DFT results

With LAK, we obtain for the Sc-Ni-Sn compound ScNiSn [P-62m] (at the r2SCAN equilibrium geometry) a Fermi velocity averaged over the Fermi surface of 5.25 ×10⁵ m/s.
With transition-state theory on rev-vdW-DF2//r²SCAN+rVV10, we obtain for the reaction O-H* + HfCl4 → O-HfCl3* + HCl at a full inhibitor layer of ethanol (bound by EtOH + OH* → C2H5O* + H2O; 5.6 per nm²), less one molecule per cell, on OH-covered Cu2O(100) (5.6 bridging OH per nm²), a model for native Cu oxide (surface cell area 1.43 nm², p = 10 Pa) (remark: not checked against measurements; with estimated vibrations) a log k (base 10, k in s⁻¹) for the surface reaction from the adsorbed state at 250 °C of 5.4.
With DFT (r2SCAN), we obtain for tetragonal (P42/nmc) HfO2 doped with 6.25 at.% Ce (cation basis) (0 GPa, Hf30Ce2O64 quasirandom supercell, single configuration) (remark: the same calculation in r2SCAN+rVV10 missed its lab check) a ΔE vs. Pca2_1 of 69.7 meV per formula unit.
With r²SCAN+rVV10, we obtain for polar orthorhombic ZrO2 (space group Pca2_1) with 6.25% of the cations replaced by Si and 6.25% by Ce (0 GPa, Zr28Si2Ce2O64 quasirandom supercell, single configuration) a direction-averaged clamped-strain static permittivity of 27.9, a static dielectric constant for E ∥ a (long axis), clamped cell of 22.8, a static dielectric tensor component ε22 at constant strain of 28.7 and a low-frequency dielectric constant along [001], the polar axis, at constant strain of 32.3.
Calculations on an O atom (neighbours Ga at 1.82 Å (which has 4 O), Ga at 1.83 Å (4 O), Zn at 2.00 Å (4 O)) in amorphous InGaZnO4 (cooled at 3 K/ps) (defect-free, quenched sample 7) with LAK ΔSCF on r²SCAN geometries (remark: not checked against measurements; a learned potential made the glass) yield an O 1s XPS binding energy shift vs. the mean over O atoms in the defect-free film of 0.53 eV.
With CCSD(T)//ωB97X-D3(BJ), we obtain for gas-phase negative ion formation via e⁻ + RuCl2 → RuCl⁻ + Cl (remark: not checked against measurements) a minimum energy thermochemically required for the reaction at 0 K of 2.48 eV.
With PBEsol + non-self-consistent spin-orbit coupling on rescaled r²SCAN geometries, we obtain for an isolated [001] wire in vacuum, 0.62 nm in diameter, of RhSi (rhodium silicide) [Pnma] (14-atom Rh7Si7 repeat unit, axial transport at 300 K) (remark: not checked against measurements) a ballistic conductance for a Fermi level shift of -0.2 eV of 0.614 G₀, a ballistic conductance for a Fermi level shift of -0.1 eV of 1.03 G₀, a ballistic conductance for a Fermi level shift of +0.1 eV of 1.34 G₀ and a ballistic conductance for a Fermi level shift of +0.2 eV of 1.30 G₀.
With DFT (r2SCAN), we obtain for an O atom (bonded to 3 In and 1 Zn; 3.37 Å from the defect) at an O vacancy (charge +2; the missing O was bonded to 4 In; nearest metals In at 2.1 Å, In at 2.2 Å, In at 2.4 Å, In at 2.8 Å and In at 3.6 Å) in amorphous In-Zn oxide (In:Zn = 5:1) (remark: such values missed their lab check; a learned potential made the glass) a ¹⁷O quadrupole coupling constant (C_Q) of -2.37 MHz and an electric field gradient asymmetry parameter of 0.58.
With rev-vdW-DF2, we obtain for CH3NH2 adsorbed on Mo/N-terminated β-Mo2N(001) (remark: this method missed its lab check) an adsorption energy (negative values indicate binding) of -1.48 eV and a formation energy relative to CH4(g), NH3(g) and H2(g) of -0.44 eV.
With r²SCAN+rVV10, we obtain for the band of the symmetric N-C stretch of CH3 bonded to N (mixed with the rock of CH3 bonded to N; one mode per cell) at the reacting site before the step O-H* + O-SiMe2(NMe2)* → (O)2SiMe2* + HNMe2 (earlier: SiMe2(NMe2)2 binds at O-H and loses NMe2 as HNMe2) on amorphous SiO2 slab bearing 4.1 OH per square nanometer of surface (cell area 1.5 nm²) (remark: one small patch, and a learned potential made the glass) a d_avg of the bonds involved in the stretching mode of 1.469 angstrom, a bond-projected interatomic force constant in Cartesian coordinates of 18.8 eV/Å² and a relative weight of the specified vibration in the band of 37 %.
Calculations on the gas-phase dissociative ionization e⁻ + SiMe2(NiPr2) → SiMe(NiPr2)⁺ + CH3 + 2 e⁻ with B2GP-PLYP-D3(BJ)//ωB97X-D3(BJ) (remark: not checked against measurements) yield a minimum energy thermochemically required for the reaction at 0 K of 9.11 eV.
Calculations on the 180° (010) wall between ferroelectric domains of Pca21 orthorhombic HfO2 (with the tetragonal pattern reversed and the polar layers shifted by half a cell, strained across the polar axis by 0% along a and +1.5% along b) with HSE06 on r²SCAN+rVV10 geometries (remark: not checked against measurements; the cell's two walls differ) yield a domain wall energy of 340.5 mJ/m² and an areal energy barrier for the whole domain wall to move by one step, oxygen not leaving its cation tetrahedron of 228.3 mJ/m².
With r²SCAN with HSE06 band edges, we obtain for a Cr-for-Ga substitution (Cr_Ga) in ZB GaAs (remark: such peaks were too low in GaN; this method missed its lab check on levels) an emission peak energy for radiative hole capture in charge state -1 of 0.69 eV.
Calculations on a SrO/BaO superlattice (rock salt, (110) orientation) (2 and 1 cation planes in turn, stress-free, space group Immm, pseudocubic axes a ≤ b, single domain at 0 K and fixed strain) with DFT (LDA) (remark: not checked against measurements) yield a smallest eigenvalue of the static dielectric tensor of 27.9, a median eigenvalue of the static permittivity tensor εs of 33.6 and a static relative permittivity εr (maximum principal value) of 47.5.
Calculations on 1,2,4-triazole adsorbed on clean (0001) surface of ruthenium (1.01 nm² supercell) with rev-vdW-DF2//r²SCAN+rVV10 (remark: this method missed its lab check on desorption) yield an energy change on adsorption of the intact molecule (negative if bound) of -1.29 eV.
Calculations on the reaction [C4H10O3P]* + Ru(tmm)(CO)3 → [C4H10O3P]Ru(tmm)(CO)2* + CO (Ru(tmm)(CO)3 = tricarbonyl(trimethylenemethane)ruthenium) at a full inhibitor layer of butylphosphonic acid (bound by BuPO3H2 + H* → PC4H10O3* + H2; 5.1 per nm²) on H-passivated Si(100)-2×1 with each dimer atom bonded to one H (surface cell area 1.18 nm², p = 10 Pa) with transition-state theory on r²SCAN+rVV10 (remark: not checked against measurements; from a constrained structure, not a true saddle; with estimated vibrations) yield a log10 A (s⁻¹), reaction from the adsorbed state, 250 °C of 14.4 and a log k (base 10, k in s⁻¹) for the surface reaction from the adsorbed state at 250 °C of -43.1.
Calculations on an O–Al defect pair (O_i–Al_Si) in β-Si3N4 (0 charge state, S = 1/2, symmetry close to C1) with r²SCAN on HSE06 geometries yield a total aluminum spin population of 0.00 electrons, a total nitrogen spin population of 0.57 electrons, a total oxygen spin population of 0.42 electrons and a total silicon spin population of 0.01 electrons.
Calculations on the electron-induced heterolysis WCl5(OH) → WCl5⁺ + OH⁻ in the gas phase with r²SCAN-D4//ωB97X-D3(BJ) (remark: not checked against measurements) yield a minimum energy thermochemically required for the reaction at 0 K of 9.83 eV.
Calculations on an In atom (bonded to 5 O at 2.04 to 2.16 Å) in amorphous In-Ga mixed oxide with a molar In-to-Ga ratio of 1:5 (pristine structure from quench run 2) with DFT (r2SCAN) (remark: such values missed their lab check, which had only other elements; a learned potential made the glass) yield a ¹¹⁵In quadrupole coupling C_Q (eQV_zz/h) of 286 MHz and an electric field gradient asymmetry parameter of 0.77.
With r²SCAN+rVV10//rev-vdW-DF2, we obtain for the reaction MoF* + H* → Mo* + HF* on Si-terminated Mo5Si3(110) (remark: this method puts whole depositions too far uphill) a ΔrE for separately adsorbed species of 2.49 eV.
With CCSD(T)//ωB97X-D3(BJ), we obtain for the gas-phase ion-pair formation e⁻ + NEt → CH3CHN⁺ (rearranged) + H⁻ + e⁻ (parent molecule: ethylnitrene) (remark: not checked against measurements) a minimum energy thermochemically required for the reaction at 0 K of 7.00 eV.
With PBEsol + non-self-consistent spin-orbit coupling on rescaled r²SCAN geometries, we obtain for a free-standing (110) slab, 0.7 nm thick, of Ta [Im-3m] (slab of 3 atomic layers, ordered O adlayer (6.5 atoms/nm²) on the top surface, 300 K, transport along [1-1-1]) (remark: not checked against measurements) a ballistic conductance per unit width at E − EF = -0.2 eV of 7.55 G₀/nm, a ballistic conductance per unit width at E − EF = -0.1 eV of 8.02 G₀/nm, a ballistic conductance per unit width at E − EF = +0.1 eV of 8.01 G₀/nm and a ballistic conductance per unit width at E − EF = +0.2 eV of 8.34 G₀/nm.
With DFT (PBEsol), we obtain for diffusion of the Al vacancy along the Σ7 (321)[-111] symmetric tilt grain boundary in CsCl-type NiAl (remark: not checked against measurements) a migration activation energy Ea,m parallel to [-111] of 1.45 eV, a migration activation energy Ea,m parallel to [1-45] of 1.45 eV, an excess migration barrier over bulk for the easiest direction of -0.46 eV and a migration barrier in the easiest direction minus the bulk's, plus the segregation energy of -0.94 eV.
With optB88-vdW//r²SCAN+rVV10, we obtain for the reaction [C4H9O3P]H* + MoCl5 → [C4H9O3P]MoCl4* + HCl at a full inhibitor layer of butylphosphonic acid (bound by BuPO3H2 → PC4H10O3* + ½ H2; 5.4 per nm²) on clean (111) surface of copper (1.48 nm² supercell) (remark: not checked against measurements; from a constrained structure, not a true saddle; the adsorbed precursor is ionized, so this holds only at about one per cell) a ΔE‡ (from the adsorbed state) of 3.80 eV.
With HSE06 on r²SCAN+rVV10 geometries, we obtain for a free-standing brookite TiO2 nanosheet with (100) faces and 6 cation layers (9.2 × 5.4 × 5.1 Å cell setting, +2% equibiaxial strain, adsorbate-free) (remark: not checked against measurements) a surface energy γ (mean of both faces, relative to the equally strained crystal) of 0.81 J/m^2 and a magnitude of the vacuum-level step across the film of 0.00 eV.
Calculations on the gas-phase dissociative electron attachment e⁻ + AlCl2(NHtBu) → AlCl2 + NHtBu⁻ with PBE0-D3(BJ)//ωB97X-D3(BJ) (remark: not checked against measurements) yield a minimum energy thermochemically required for the reaction at 0 K of 3.48 eV.
Calculations on Pca2₁ HfO2 with 3.12% Ta on cation sites and 1.56% N on anion sites (fully relaxed, one Hf31TaO63N SQS, lowest unconstrained polarization switching pathway found for 32 f.u.) with DFT (r2SCAN) (remark: not checked against measurements) yield a polarisation switching barrier of 64.4 meV per formula unit.
Calculations on the surface reaction CH2CCHCCH* → CHCCHCCH* + H* on the Si-terminated PtSi(011) surface (axes b < a < c) with optB88-vdW//rev-vdW-DF2 (remark: the same calculation in rev-vdW-DF2 missed its lab check) yield an activation barrier relative to the adsorbed reactant of 1.78 eV and a transition-state energy relative to the gas-phase reactant of -1.54 eV.
Calculations on the Pd-Be compound Pd2Be [I4/mmm] ((111)-oriented single crystal, current in the (111) plane at 90° to [1-10], completely diffuse boundary scattering at the surfaces) with r²SCAN + a Boltzmann size-effect model (remark: not checked against measurements; its bulk resistivity comes from a calculation that missed its lab check) yield a ρ(295 K) of a square wire, w = h = 5 nm of 26.8 μΩ·cm, a ρ(295 K) of a square wire, w = h = 10 nm of 15.6 μΩ·cm and a ρ(295 K) of a square wire, w = h = 20 nm of 10.0 μΩ·cm.
With rev-vdW-DF2, we obtain for the reaction Al(N(CH3)2)(acac)* → Al(N(CH3)2)* + acac* on Al-terminated θ-CuAl2(001) (acac: acetylacetonate) (remark: DFT didn't follow the whole path) a dTS(Al-O), breaking bond of 3.13 angstrom, a modulus of the imaginary harmonic frequency of the transition structure on a rigid slab of 34 cm⁻¹, a net Bader charge of the adsorbate at the transition state of -2.62 e and a ΔZPE‡ (forward) of -0.04 eV.
Calculations on adsorbed acetylacetonate decomposing to CH3CCHC(CH3)O* + O* on an Al/Sc-terminated Al3Sc(111) slab (acac: acetylacetonate) with optB88-vdW//rev-vdW-DF2 (remark: the same calculation in rev-vdW-DF2 missed its lab check) yield an activation barrier relative to the adsorbed reactant of 0.25 eV.
With CCSD(T)//ωB97X-D3(BJ), we obtain for the gas-phase dissociation BH2Ph → BHPh + H (remark: not checked against measurements) a bond cleavage energy at 0 K of 4.50 eV.